Calculated properties

At the DFT (r2SCAN) level, gold incorporated on the zirconium sublattice (Au_{Zr}) in baddeleyite (zirconium oxide) (spin state with total moment 1 μB for defect charge -4 and 0 μB for defect charge -5) (remark: it has rearranged away from the named sites; one charge is never the lowest (negative U); an unsure charge correction; the host also self-traps holes; such energies were too low in their lab check) shows a vertical emission energy for radiative hole capture at charge state -5 of 2.12 eV. According to DFT (r2SCAN), phosphorus incorporated on the oxygen sublattice (P_{O}) in beta-gallia (O site with 3 Ga ligands, mean bond length 1.87 Å, net spin moment 1 μB when the charge is +2 and 0 μB when it is +1, metastable geometry at charge +2) (remark: one charge is never the lowest (negative U); such energies were too low in their lab check) has a vertical transition energy for radiative electron capture, initial charge state +2 of 1.66 eV. At the DFT (r2SCAN) level, sulfur incorporated on the oxygen sublattice next to zirconium incorporated on the silicon sublattice (S_{O}–Zr_{Si}) in α-quartz silicon dioxide [P3_221] (μ_tot(q = +3) = 1 μB, μ_tot(q = +2) = 0 μB, q = +2 in a metastable atomic configuration) (remark: it has rearranged away from the named sites; an unsure charge correction; such energies were too low in their lab check) shows a vertical transition energy for radiative electron capture, initial charge state +3 of 4.89 eV and a vertical optical transition energy for hole ionization at q = +3 of 1.72 eV. According to hybrid DFT (HSE06), bismuth incorporated on the hafnium sublattice (Bi_{Hf}) in zircon-type hafnium orthosilicate (spin state with total moment 0 μB for defect charge +1 and 1 μB for defect charge 0) (remark: such energies were too low in their lab check) has a vertical transition energy for radiative electron capture, initial charge state +1 of 4.26 eV, a Franck-Condon photoionization energy for electron release from charge 0 of 6.37 eV, a vertical emission energy for radiative hole capture at charge state 0 of 0.88 eV and a vertical optical transition energy for hole ionization at q = +1 of 2.98 eV. At the hybrid DFT (HSE06) level, sulfur incorporated on the oxygen sublattice (S_{O}) in hafnium zirconate [Pc] (O site, 2 Hf + 1 Zr neighbours at a mean 2.11 Å, net moment 1 μB at charge +3 and 0 μB at charge +2, metastable form at charge +2) (remark: one charge is never the lowest (negative U); such energies were too low in their lab check) shows a vertical transition energy for radiative electron capture, initial charge state +3 of 3.09 eV. At the DFT (r2SCAN) level, germanium incorporated on the cadmium sublattice (Ge_{Cd}) in cadmium(II) telluride (spin state with total moment 1 μB for defect charge +1 and 0 μB for defect charge 0) (remark: such energies were too low in their lab check) shows a vertical transition energy for radiative electron capture, initial charge state +1 of 0.40 eV, a Franck-Condon photoionization energy for electron release from charge 0 of 0.90 eV, a vertical emission energy for radiative hole capture at charge state 0 of 0.28 eV and a vertical optical transition energy for hole ionization at q = +1 of 0.78 eV. According to HISS, a substitutional germanium atom next to a substitutional sulfur atom (Ge_{Si}–S_{Si}) in elemental silicon (spin state with total moment 1 μB for defect charge +1 and 0 μB for defect charge 0) (remark: such values missed their lab check) has a vertical transition energy for radiative electron capture, initial charge state +1 of 0.09 eV, a Franck-Condon photoionization energy for electron release from charge 0 of 0.14 eV, a vertical emission energy for radiative hole capture at charge state 0 of 1.28 eV and a vertical optical transition energy for hole ionization at q = +1 of 1.33 eV. According to DFT (r2SCAN), arsenic incorporated on the silicon sublattice next to a silicon monovacancy (As_{Si}–V_{Si}) in 4H-carborundum (hexagonal and quasi-cubic Si sites, net spin 3 μB at charge 0 and 2 μB at charge -1, metastable configuration at charge -1) (remark: the same atoms are lower as another defect; the spin is unsure; such energies were too low in their lab check) has a vertical transition energy for radiative electron capture, initial charge state 0 of 0.83 eV, a Franck-Condon photoionization energy for electron release from charge -1 of 1.35 eV, a vertical emission energy for radiative hole capture at charge state -1 of 1.26 eV and a vertical optical transition energy for hole ionization at q = 0 of 1.78 eV. According to hybrid DFT (HSE06), Li on Be's site in wurtzite BeO [P63mc] (net spin 2 μB at charge +1 and 1 μB at charge 0) (remark: such energies were too low in their lab check) has a vertical transition energy for radiative electron capture, initial charge state +1 of 8.36 eV and a vertical optical transition energy for hole ionization at q = +1 of 1.20 eV. According to DFT (r2SCAN), mercury incorporated on the indium sublattice (Hg_{In}) in c-indium sesquioxide (6-coordinate In site, mean In–O bond length 2.19 Å, spin-only moments 1 μB (charge 0) and 0 μB (charge -1)) (remark: the host also self-traps holes; such energies were too low in their lab check) has a vertical emission energy for radiative hole capture at charge state -1 of 0.46 eV. At the DD-r2SCAN level, tin incorporated on the gallium sublattice next to tungsten incorporated on the indium sublattice (Sn_{Ga}–W_{In}) in indium gallium zinc oxide [P2/m] (cation-ordered structure, In site coordinated by 6 O, average distance 2.19 Å, total magnetic moment 1 μB for q = +3 and 2 μB for q = +2) (remark: the same atoms are lower as another defect; the pair isn't bound at some charges; such values missed their lab check) shows a vertical transition energy for radiative electron capture, initial charge state +3 of 0.29 eV, a Franck-Condon photoionization energy for electron release from charge +2 of 2.36 eV, a vertical emission energy for radiative hole capture at charge state +2 of 1.72 eV and a vertical optical transition energy for hole ionization at q = +3 of 3.80 eV. At the HISS level, beryllium incorporated on the aluminum sublattice (Be_{Al}) in alpha-aluminium oxide (spin state with total moment 2 μB for defect charge +1 and 1 μB for defect charge 0) (remark: such values missed their lab check) shows a vertical transition energy for radiative electron capture, initial charge state +1 of 6.48 eV and a vertical optical transition energy for hole ionization at q = +1 of 2.97 eV. According to DFT (r2SCAN), N on O's site next to N on O's site in monoclinic HfO2 [P21/c] (on the O site with 3 Hf neighbours at a mean 2.08 Å and the O site with 3 Hf neighbours at a mean 2.08 Å, net spin 1 μB at charge +3 and 2 μB at charge +2, in a metastable form at charge +2) (remark: it has rearranged away from the named sites; such energies were too low in their lab check) has a vertical transition energy for radiative electron capture, initial charge state +3 of 1.70 eV and a Franck-Condon photoionization energy for electron release from charge +2 of 4.34 eV. According to DD-r2SCAN, a substitutional nitrogen atom (N_{C}) in carbon [Fd-3m] (spin state with total moment 1 μB for defect charge 0 and 0 μB for defect charge -1) (remark: such values missed their lab check) has a vertical transition energy for radiative electron capture, initial charge state 0 of 0.45 eV, a Franck-Condon photoionization energy for electron release from charge -1 of 1.10 eV, a vertical emission energy for radiative hole capture at charge state -1 of 4.49 eV and a vertical optical transition energy for hole ionization at q = 0 of 5.14 eV. According to hybrid DFT (HSE06), manganese incorporated on the gallium sublattice next to tin incorporated on the gallium sublattice (Mn_{Ga}–Sn_{Ga}) in gallium(III) nitride (spin state with total moment 3 μB for defect charge +2 and 4 μB for defect charge +1) (remark: the pair isn't bound at some charges; such energies were too low in their lab check) has a vertical transition energy for radiative electron capture, initial charge state +2 of 2.06 eV and a vertical optical transition energy for hole ionization at q = +2 of 1.16 eV. According to DD-r2SCAN, ruthenium incorporated on the titanium sublattice (Ru_{Ti}) in rutile titania (spin state with total moment 2 μB for defect charge 0 and 1 μB for defect charge -1) (remark: depends on the cell's size; the host also self-traps holes; such values missed their lab check) has a vertical emission energy for radiative hole capture at charge state -1 of 1.55 eV and a vertical optical transition energy for hole ionization at q = 0 of 2.92 eV. According to hybrid DFT (HSE06), Sb on La's site in hexagonal La2O3 [P-3m1] (net spin 0 μB at charge +2 and 1 μB at charge +1, in a metastable form at charge +2) (remark: one charge is never the lowest (negative U); such energies were too low in their lab check) has a vertical transition energy for radiative electron capture, initial charge state +2 of 1.57 eV and a Franck-Condon photoionization energy for electron release from charge +1 of 4.68 eV. At the DD-r2SCAN level, cobalt incorporated on the magnesium sublattice (Co_{Mg}) in magnesia (spin state with total moment 3 μB for defect charge 0 and 2 μB for defect charge -1) (remark: such values missed their lab check) shows a vertical transition energy for radiative electron capture, initial charge state 0 of 0.85 eV, a Franck-Condon photoionization energy for electron release from charge -1 of 3.41 eV, a vertical emission energy for radiative hole capture at charge state -1 of 5.22 eV and a vertical optical transition energy for hole ionization at q = 0 of 7.77 eV. According to hybrid DFT (HSE06), silicon incorporated on the yttrium sublattice (Si_{Y}) in bixbyite yttrium(III) oxide (Y site with 6 O ligands, mean bond length 2.28 Å, net spin moment 0 μB when the charge is -1 and 1 μB when it is -2, metastable geometry at charge -2) (remark: it has rearranged away from the named sites; the host also self-traps holes; such energies were too low in their lab check) has a vertical emission energy for radiative hole capture at charge state -2 of 4.34 eV. According to HISS, gallium incorporated on the zinc sublattice next to a zinc monovacancy (Ga_{Zn}–V_{Zn}) in zinc(II) oxide (spin state with total moment 2 μB for defect charge +1 and 1 μB for defect charge 0) (remark: such values missed their lab check) has a vertical transition energy for radiative electron capture, initial charge state +1 of 1.41 eV, a Franck-Condon photoionization energy for electron release from charge 0 of 3.41 eV and a vertical optical transition energy for hole ionization at q = +1 of 2.05 eV.